Calculated properties

| Crystal | Space group | System | Functional | Remark | Result | experimental value |
|---|---|---|---|---|---|---|
| GeBi2Te4 | - | sheet | DFT (PBEsol) | - | mean electron effective mass 0.10 electron masses | - |
| V₂Hf₃Te₁₀ | P-3m1 | - | DFT (LDA) | - | density of states within about 0.4 eV of the Fermi level 0.576 states/eV per atom; spin polarisation near the Fermi level 31.85 %; largest spin moment on one atom 1.123 μB | - |
| Si₂CO₆ | C2 | +2.4% uniaxial deformation along [010] | DFT (LDA) | - | mean electron effective mass 0.55 electron masses | - |
| rutile MnF2 | P42/mnm | - | PBE0 | - | computed band gap 5.6 eV | band gap 9.0 eV (rutile) |
| ScMgS₂I | I-4m2 | same cell size and shape as MgScSe₂I | GW (G0W0 from PBE) | - | computed smallest direct gap 3.416 eV | - |
| TaSi₂ (tantalum disilicide) | Fddd | - | DFT (PBE) | - | lattice constant a 4.800 Å; lattice constant b 8.532 Å; lattice constant c 8.662 Å; density 8.881 g/cm³; mean distance to the nearest neighbour 2.548 Å | TaSi2 (P6222): density 9.14 g/cm³ (given as specific gravity) |
| ordered MoSe₁.₅Te₀.₅ | P3m1 | (0001) plane strained biaxially by +2.4% | PBE+D3(BJ) | - | hole mass (harmonic mean over directions) 0.901 m_e; energy relative to the unstrained cell 14.11 meV/atom; mean in-plane stress, positive in tension 4.481 GPa | - |
| AlW₂N | P6₃/mmc | (11-20) plane strained biaxially by -3% | PET-OMat-S (machine-learned potential) | - | volume 13 Å³ per atom | - |
| TaPtS4 | P2/m | - | r2SCAN+D3(BJ) | - | volume 20 Å³ per atom | - |
| HgCdS2 | P3m1 | - | hybrid DFT (HSE06) | - | computed smallest direct gap 1.114 eV | - |
| NiAgCo | P3m1 | - | vdW-DF-cx | doubtful | density of states within about 0.4 eV of the Fermi level 1.127 states/eV per atom; largest spin moment on one atom 1.704 μB | - |
| Ga₂CO | P-6m2 | - | DFT (LDA) | - | lowest optical phonon at the zone centre (negative if imaginary) 59.78 cm⁻¹ | - |
| Cr₈Ba₃KAs₈ | P-1 | - | DFT (PBE) | - | net magnetic moment 0.0 μB per atom | - |
| SiGe5P8 | Pm | - | PET-MAD-S 1.6 (machine-learned potential) | - | volume 23 Å³ per atom | - |
| ZnHgCdS₃ | P3m1 | (0001) plane strained biaxially by +2% | Stillinger-Weber (force field) | without LO-TO splitting | highest zone-center phonon frequency 434 cm⁻¹ | - |
| PbO | - | sheet, +1% biaxial strain in its plane | MACE-MPA-0 (machine-learned potential) | without LO-TO splitting | highest zone-center phonon frequency 403 cm⁻¹ | - |
| NiCo₂PdO₄ | P2/m | (100) plane strained biaxially by -1.5% | CHGNet 0.3.0 (machine-learned potential) | - | volume 10 Å³ per atom | - |
| ordered Mg₀.₅Zn₀.₅GeO₃ | R3 | (0001) plane strained biaxially by +2% | HSE06@PBE | - | computed smallest direct gap 4.544 eV | - |
| cubic perovskite VBaO₃ | - | - | DFT (LDA) | - | elastic constant C44 143.4 GPa; Poisson's ratio (Hill average) 0.242; longitudinal speed of sound in a polycrystal 7.510 km/s; transverse speed of sound in a polycrystal 4.382 km/s; elastic Debye temperature 640.0 K | - |
| ordered Ga₀.₅Al₀.₅N | P3m1 | -2% uniaxial deformation along [1-100] | DFT (PBE) | - | hole mass (harmonic mean over directions) 0.596 m_e; energy relative to the unstrained cell 4.246 meV/atom; uniaxial stress, positive in tension -5.946 GPa | - |
| AlGa₂LuO₆ | R3 | R3 ordered phase, 54% dissimilar pairs | PBE+D3 | doubtful: it includes the strain energy of another functional's geometry | formation energy -2.5 eV per atom | - |
| TaVSi₄ | Amm2 | - | DFT (r2SCAN) | doubtful: it includes the strain energy of another functional's geometry | formation energy -0.3 eV per atom | - |
| SrPbTi2O6 | Fm-3m | -1% biaxial strain in the (001) plane | DFT (PBEsol) | - | volume 12 Å³ per atom | - |
| ordered Ga₀.₅Al₀.₅BN₂ | Cm | +3% axial strain along [001] at fixed cross-section | DFT (PBEsol) | - | energy relative to the unstrained cell 12.05 meV/atom; uniaxial stress, positive in tension 15.53 GPa | - |
| ordered Sn₀.₁₂₅Si₀.₃₇₅Ge₀.₅ | R3m | -2.25% biaxial (0001) strain at constant perpendicular cell length | DFT (PBE) | - | computed band gap 0.0 eV | - |
| ordered Sn₀.₃Ge₀.₃Si₀.₄ | Imm2 | - | DFT (LDA) | - | lowest optical phonon at the zone centre (negative if imaginary) 44.71 cm⁻¹ | - |
| ordered Zr₀.₄Ti₀.₆N | C2/m | under an applied pressure of 3 GPa | DFT (r2SCAN) | - | density of states within about 0.2 eV of the Fermi level 0.398 states/eV per atom | - |
| WS2 | Pa-3 | - | SCAN | doubtful: it includes the strain energy of another functional's geometry | energy relative to the R3m structure 724.1 meV/atom | - |
| α-ZrSi | Pnma | -2.4% biaxial strain in the (001) plane, other dimensions held | AM05 | - | computed band gap 0.0 eV | unstrained ZrSi (B27, Pnma): band gap 0 eV (metallic, no gap) |
| CaCdGeP2 | P63mc | -2% uniaxial strain along [11-20] | DFT (PBEsol) | without LO-TO splitting | highest zone-center phonon frequency 308 cm⁻¹ | - |
| TaMoS₂Se₂ | P3m1 | - | vdW-DF-C09 | - | computed band gap 0.0 eV | - |
| NiRuSi | F-43m | same cell size and shape as CoNiSi | DFT (PBEsol) | - | mean distance to the nearest neighbour 2.291 Å; mean distance from the Ru site to its 4 nearest neighbours 2.291 Å | - |